perovskite lanthanum scandate by r2SCAN+rVV10 → K<sub>0</sub> 171 GPa
orthorhombic thulium iridium silicide (Tm<sub>3</sub>Ir<sub>2</sub>Si<sub>3</sub>) [Cmcm] by r²SCAN → K<sub>0</sub> 128 GPa
orthorhombic potassium gadolinium molybdate [Pbcn] by r²SCAN → K<sub>0</sub> 34 GPa
monoclinic Ba<sub>7</sub>B<sub>4</sub>Se<sub>13</sub> [C2/c] by r2SCAN+rVV10 → K<sub>0</sub> 33 GPa